In2S [R-3m] by HSE06 → density of states within about 0.4 eV of the Fermi level 0.292 states/eV per atom
rock salt HgSe [Fm-3m, #225] by TM → density of states within about 0.4 eV of the Fermi level 0.458 states/eV per atom
L12 Rh3Ta [Pm-3m, #221] by HISS → density of states within about 0.4 eV of the Fermi level 0.317 states/eV per atom
Sn2Nb3Hf3 [R32, #155], 1/1 superlattice by r2SCAN-L → density of states within about 0.4 eV of the Fermi level 1.239 states/eV per atom